DFT results

F-covered Al(110) at a coverage of 4.4 F atoms/nm², starting from the clean surface, 0.90 nm² cell
functional: r2SCAN+rVV10
remark: a rebuilt layer, which a real surface needn't reach
mean q_Bader(Al) before modification, lifted surface Al bonded to 4 added F atoms: -0.07 e
average Bader atomic charge after the modification, for lifted surface Al bonded to 4 of the added F: 2.62 e

monolayer MoS2, after adsorbing 11.5 O per nm², 1.40 nm² cell
functional: r2SCAN+rVV10
remark: a rebuilt layer, which a real surface needn't reach
mean net atomic charge (Bader) before modification, surface S that gains 4 added O neighbours: -0.66 e
post-modification mean Bader charge of surface S bound to 4 added O: 3.96 e

rearranged NH2- and NH-terminated amorphous Si3N4 surface in which 2.6 NH2 groups per nm² have been replaced by chlorine, 1.16 nm² cell
functional: r2SCAN+rVV10
remark: one patch of a glass that a learned potential made
mean net atomic charge (Bader) before modification, surface Si that gains 1 added Cl neighbours: 3.19 e
post-modification mean Bader charge of surface Si bound to 1 added Cl: 3.14 e
mean interatomic distance, prior to modification, along the Si–N back bonds that stay intact, for surface Si binding 1 added Cl: 1.768 angstrom
⟨d(Si–N)⟩ of the intact back bonds after modification for surface Si bonded to 1 of the added Cl atoms: 1.756 angstrom

AlN(10-10), with one NH2 on each top Al and one H on each top N, after adsorbing 8.6 HCl per nm², 0.93 nm² cell
functional: r2SCAN+rVV10
mean net atomic charge (Bader) before modification, surface N that gains 1 added H neighbours: -1.55 e
post-modification mean Bader charge of surface N bound to 1 added H: -1.41 e

hydroxylated (111) surface of MgO bearing 13.1 bridging OH groups per nm², following replacement of 9.8 of these groups per nm² with chlorine, 0.92 nm² cell
functional: r2SCAN+rVV10
remark: a rebuilt layer, which a real surface needn't reach; this coverage is unstable against its neighbours, or a lower structure was missed
mean net atomic charge (Bader) before modification, surface Mg that gains 1 added Cl neighbours: 1.75 e
post-modification mean Bader charge of surface Mg bound to 1 added Cl: 1.74 e
mean interatomic distance, prior to modification, along the Mg–O back bonds that stay intact, for surface Mg binding 1 added Cl: 2.077 angstrom
⟨d(Mg–O)⟩ of the intact back bonds after modification for surface Mg bonded to 1 of the added Cl atoms: 2.024 angstrom

Si(100)-p(2×2) + 3.4 Br/nm², adsorbed on the bare buckled-dimer surface, 1.18 nm² cell
functional: r2SCAN+rVV10
mean net atomic charge (Bader) before modification, surface Si that gains 1 added Br neighbours: -0.02 e
post-modification mean Bader charge of surface Si bound to 1 added Br: 0.61 e
starting mean length of the surviving Si–Si back bonds at surface Si to which 1 added Br will be bonded: 2.352 angstrom
mean interatomic distance along intact Si–Si back bonds in the modified surface, for surface Si binding 1 added Br: 2.378 angstrom

rearranged form of α-cristobalite SiO2(101) with NH2, after replacing 3.7 NH2 per nm² by Cl, 1.63 nm² cell
functional: r2SCAN+rVV10
remark: the surface is metastable, as it has a lower form
mean net atomic charge (Bader) before modification, surface Si that gains 1 added Cl neighbours: 3.33 e
post-modification mean Bader charge of surface Si bound to 1 added Cl: 3.30 e
mean interatomic distance, prior to modification, along the Si–O back bonds that stay intact, for surface Si binding 1 added Cl: 1.622 angstrom
⟨d(Si–O)⟩ of the intact back bonds after modification for surface Si bonded to 1 of the added Cl atoms: 1.611 angstrom

initially clean amorphous Al2O3 after adsorption of 5.4 HF/nm², 1.11 nm² cell
functional: r2SCAN+rVV10
remark: a rebuilt layer, which a real surface needn't reach; one patch of a glass that a learned potential made; the slab may be too thin
mean net atomic charge (Bader) before modification, surface O that gains 1 added H neighbours: -1.70 e
post-modification mean Bader charge of surface O bound to 1 added H: -1.51 e
mean interatomic distance, prior to modification, along the O–Al back bonds that stay intact, for surface O binding 1 added H: 1.727 angstrom
⟨d(O–Al)⟩ of the intact back bonds after modification for surface O bonded to 1 of the added H atoms: 1.850 angstrom

initially bare anatase TiO2(101), after replacing 7.8 O per nm² by 2 F each, 1.16 nm² cell
functional: r2SCAN+rVV10
remark: a rebuilt layer, which a real surface needn't reach
mean net atomic charge (Bader) before modification, surface Ti that gains 2 added F neighbours: 2.31 e
post-modification mean Bader charge of surface Ti bound to 2 added F: 2.41 e
mean interatomic distance, prior to modification, along the Ti–O back bonds that stay intact, for surface Ti binding 2 added F: 1.968 angstrom
⟨d(Ti–O)⟩ of the intact back bonds after modification for surface Ti bonded to 2 of the added F atoms: 1.959 angstrom

initially clean amorphous InGaZnO4 after adsorption of 6.0 HBr/nm², 1.16 nm² cell
functional: r2SCAN+rVV10
remark: a rebuilt layer, which a real surface needn't reach; one patch of a glass that a learned potential made
mean net atomic charge (Bader) before modification, surface O that gains 1 added H neighbours: -1.25 e
post-modification mean Bader charge of surface O bound to 1 added H: -1.28 e
mean length of the intact back bonds to Ga, In, Zn before the modification (surface O bonded to 1 H of the added atoms): 1.881 Å
mean length of the intact back bonds to Ga, In, Zn after the modification (surface O bonded to 1 H of the added atoms): 1.959 Å

N/NiAl(110) with 1.1 N atoms nm⁻² adsorbed on the originally clean surface, 0.92 nm² cell
functional: r2SCAN+rVV10
mean net atomic charge (Bader) before modification, surface Al that gains 1 added N neighbours: 1.68 e
post-modification mean Bader charge of surface Al bound to 1 added N: 1.86 e
mean interatomic distance, prior to modification, along the Al–Ni back bonds that stay intact, for surface Al binding 1 added N: 2.485 angstrom
⟨d(Al–Ni)⟩ of the intact back bonds after modification for surface Al bonded to 1 of the added N atoms: 2.548 angstrom

Si0.5Ge0.5(100)-(2×1) with one H on each dimer atom, after exchanging 4.9 H per nm² for F, 1.23 nm² cell
functional: r2SCAN+rVV10
remark: a rebuilt layer, which a real surface needn't reach; one random arrangement of the alloy
mean net atomic charge (Bader) before modification, surface Si that gains 1 added F neighbours: 0.86 e
post-modification mean Bader charge of surface Si bound to 1 added F: 1.04 e
mean back-bond length before the modification step for surface silicon that takes up 1 added F (only bonds to germanium and silicon that remain intact): 2.394 angstrom
average length of intact back bonds to Ge and Si after modification, for surface Si bonded to 1 added F: 2.465 angstrom

initially bare Cu(110), after adsorbing 11.2 S per nm², 0.72 nm² cell
functional: r2SCAN+rVV10
remark: a rebuilt layer, which a real surface needn't reach
mean net atomic charge (Bader) before modification, surface Cu that gains 2 added S neighbours: 0.00 e
post-modification mean Bader charge of surface Cu bound to 2 added S: 0.25 e
starting mean length of the surviving Cu–Cu back bonds at surface Cu to which 2 added S will be bonded: 2.502 angstrom
mean interatomic distance along intact Cu–Cu back bonds in the modified surface, for surface Cu binding 2 added S: 2.557 angstrom

surface-hydroxylated hexagonal La2O3(0001) with a rearranged, OH-bearing structure, after replacement of 10.0 × 10¹⁴ OH/cm² with Br, 1.20 nm² cell
functional: r2SCAN+rVV10
remark: a rebuilt layer, which a real surface needn't reach
mean net atomic charge (Bader) before modification, surface La that gains 2 added Br neighbours: 2.10 e
post-modification mean Bader charge of surface La bound to 2 added Br: 2.07 e
mean interatomic distance, prior to modification, along the La–O back bonds that stay intact, for surface La binding 2 added Br: 2.449 angstrom
⟨d(La–O)⟩ of the intact back bonds after modification for surface La bonded to 2 of the added Br atoms: 2.358 angstrom

F/InP(110) with 16.3 F atoms nm⁻² adsorbed on the originally clean surface, 1.47 nm² cell
functional: r2SCAN+rVV10
remark: a rebuilt layer, which a real surface needn't reach
mean net atomic charge (Bader) before modification, surface In that gains 2 added F neighbours: 0.90 e
post-modification mean Bader charge of surface In bound to 2 added F: 1.35 e
mean interatomic distance, prior to modification, along the In–P back bonds that stay intact, for surface In binding 2 added F: 2.540 angstrom
⟨d(In–P)⟩ of the intact back bonds after modification for surface In bonded to 2 of the added F atoms: 2.577 angstrom

F/RuAl(110) with 16.0 F atoms nm⁻² adsorbed on the originally clean surface, 1.00 nm² cell
functional: r2SCAN+rVV10
remark: a rebuilt layer, which a real surface needn't reach; r2SCAN+rVV10's magnetism here may be an artefact
mean net atomic charge (Bader) before modification, surface Al that gains 1 added F neighbours: 1.72 e
post-modification mean Bader charge of surface Al bound to 1 added F: 2.00 e
mean interatomic distance, prior to modification, along the Al–Ru back bonds that stay intact, for surface Al binding 1 added F: 2.571 angstrom
⟨d(Al–Ru)⟩ of the intact back bonds after modification for surface Al bonded to 1 of the added F atoms: 2.550 angstrom

restructured pre-fluorinated wurtzite ZnO(10-10) carrying F, following adsorption of 6.0 HF nm⁻², 1.34 nm² cell
functional: r2SCAN+rVV10
remark: a rebuilt layer, which a real surface needn't reach
mean net atomic charge (Bader) before modification, surface O that gains 1 added H neighbours: -1.27 e
post-modification mean Bader charge of surface O bound to 1 added H: -1.25 e
mean interatomic distance, prior to modification, along the O–Zn back bonds that stay intact, for surface O binding 1 added H: 1.968 angstrom
⟨d(O–Zn)⟩ of the intact back bonds after modification for surface O bonded to 1 of the added H atoms: 1.985 angstrom

Cl-covered Pt(110) at a coverage of 6.9 Cl atoms/nm², starting from the clean surface, 0.87 nm² cell
functional: r2SCAN+rVV10
remark: its electronic state is in doubt; r2SCAN+rVV10's magnetism here may be an artefact
mean net atomic charge (Bader) before modification, surface Pt that gains 1 added Cl neighbours: -0.03 e
post-modification mean Bader charge of surface Pt bound to 1 added Cl: 0.17 e
starting mean length of the surviving Pt–Pt back bonds at surface Pt to which 1 added Cl will be bonded: 2.706 angstrom
mean interatomic distance along intact Pt–Pt back bonds in the modified surface, for surface Pt binding 1 added Cl: 2.732 angstrom

initially clean monoclinic HfO2(-111) with 10.7 HCl per nm² adsorbed, 1.31 nm² cell
functional: r2SCAN+rVV10
remark: a rebuilt layer, which a real surface needn't reach
mean q_Bader(Hf) before modification, lifted surface Hf bonded to 6 added Cl atoms: 2.69 e
average Bader atomic charge after the modification, for lifted surface Hf bonded to 6 of the added Cl: 2.47 e

clean (100) surface of cubic TaN after uptake of 10.4 O atoms/nm², 0.77 nm² cell
functional: r2SCAN+rVV10
remark: a rebuilt layer, which a real surface needn't reach; r2SCAN+rVV10's magnetism here may be an artefact; the slab may be too thin; the starting surface has a lower form
mean net atomic charge (Bader) before modification, surface Ta that gains 2 added O neighbours: 1.90 e
post-modification mean Bader charge of surface Ta bound to 2 added O: 2.12 e
mean interatomic distance, prior to modification, along the Ta–N back bonds that stay intact, for surface Ta binding 2 added O: 2.219 angstrom
⟨d(Ta–N)⟩ of the intact back bonds after modification for surface Ta bonded to 2 of the added O atoms: 2.137 angstrom

Cl-covered Mo(110) at a coverage of 3.6 Cl atoms/nm², starting from the clean surface, 0.84 nm² cell
functional: r2SCAN+rVV10
mean net atomic charge (Bader) before modification, surface Mo that gains 1 added Cl neighbours: -0.07 e
post-modification mean Bader charge of surface Mo bound to 1 added Cl: 0.13 e
starting mean length of the surviving Mo–Mo back bonds at surface Mo to which 1 added Cl will be bonded: 2.695 angstrom
mean interatomic distance along intact Mo–Mo back bonds in the modified surface, for surface Mo binding 1 added Cl: 2.711 angstrom

hydroxylated (010) face of beta-Ga2O3, bearing 5.8 terminal and 5.8 bridging OH per square nanometer, onto which 1.5 HCl per square nanometer have been adsorbed, 1.37 nm² cell
functional: r2SCAN+rVV10
mean net atomic charge (Bader) before modification, surface Ga that gains 1 added Cl neighbours: 2.00 e
post-modification mean Bader charge of surface Ga bound to 1 added Cl: 1.93 e
mean interatomic distance, prior to modification, along the Ga–O back bonds that stay intact, for surface Ga binding 1 added Cl: 1.939 angstrom
⟨d(Ga–O)⟩ of the intact back bonds after modification for surface Ga bonded to 1 of the added Cl atoms: 1.934 angstrom

N-covered Ni(100) at a coverage of 4.2 N atoms/nm², starting from the clean surface, 0.96 nm² cell
functional: r2SCAN+rVV10
remark: its electronic state is in doubt
mean net atomic charge (Bader) before modification, surface Ni that gains 1 added N neighbours: -0.01 e
post-modification mean Bader charge of surface Ni bound to 1 added N: 0.21 e
starting mean length of the surviving Ni–Ni back bonds at surface Ni to which 1 added N will be bonded: 2.428 angstrom
mean interatomic distance along intact Ni–Ni back bonds in the modified surface, for surface Ni binding 1 added N: 2.461 angstrom

initially bare GaN(10-10), after adsorbing 3.0 HF per nm², 0.99 nm² cell
functional: r2SCAN+rVV10
mean net atomic charge (Bader) before modification, surface N that gains 1 added H neighbours: -1.59 e
post-modification mean Bader charge of surface N bound to 1 added H: -1.50 e
mean interatomic distance, prior to modification, along the N–Ga back bonds that stay intact, for surface N binding 1 added H: 1.858 angstrom
⟨d(N–Ga)⟩ of the intact back bonds after modification for surface N bonded to 1 of the added H atoms: 1.939 angstrom